Calculated properties

When MoO2Cl2 adsorbed on a full inhibitor layer of 2,2,6,6-tetramethyl-3,5-heptanedione (enol) (bound by Hthd + OH* → C11H19O2* + H2O; 1.4 per nm²) on amorphous SiO2 with 4.1 OH per 100 Å² of surface (in-plane cell area 1.45 nm²) is calculated with optB88-vdW//r2SCAN+rVV10 (remark: not checked against measurements; one patch of a glass that a learned potential made; the reference layer relaxed to a lower form; the slab has a lower form), the molecular adsorption energy (negative if bound) is -0.68 eV.
We ran rev-vdW-DF2//r2SCAN+rVV10 on tetrakis(dimethylamido)hafnium adsorbed on amorphous Ta2O5 with 4.7 OH per 100 Å² of surface (in-plane cell area 1.27 nm²) (remark: not checked against measurements; one patch of a glass that a learned potential made; the slab has a lower form) and found that its molecular adsorption energy (negative if bound) is -1.83 eV.
We ran optB88-vdW//r2SCAN+rVV10 on MoOF4 adsorbed on a full inhibitor layer of bis(dimethylamino)dimethylsilane (bound by SiMe2(NMe2)2 → SiC6H17N2* + ½ H2; 2.0 per nm²), less one molecule per cell, on clean Mo(110) surface (in-plane cell area 1.54 nm²) (remark: not checked against measurements) and found that its molecular adsorption energy (negative if bound) is -4.06 eV.
When trimethylgallium adsorbed on a full inhibitor layer of (dimethylamino)trimethylsilane (bound by SiMe3(NMe2) + H* → SiC3H9* + C2H7N; 2.7 per nm²) on amorphous Al2O3 with 7.2 OH per nm² (1.11 nm² cell) is calculated with r2SCAN+rVV10 (remark: not checked against measurements; one patch of a glass that a learned potential made; the slab has a lower form), the molecular adsorption energy (negative if bound) is -0.61 eV.